First-principles data

crystal, symmetry, system, method, result
Cs2Mg2PtTiSb2O12, P2_1/m, spin-restricted, DFT-r2SCAN, volume 17 Å³ per atom
Cd(NH3)2F2, C2/m, -, r²SCAN+D4, ρ_calc 3.44 g/cm³
RbZr4O2N3, P6_3/mmc, -, DFT-r2SCAN, net magnetic moment μ 0.0 μ_B/atom
RbCa2AsI2, P-3m1, -, r²SCAN+rVV10, shear modulus μ 17 GPa; modulus of elasticity in tension 42 GPa